Formula & Symmetry & Functional & Volume per atom [Å³ per atom] \\
\hline
VCr$_2$ & I4/mmm & PET-OMat-S (machine-learned potential) & 12 \\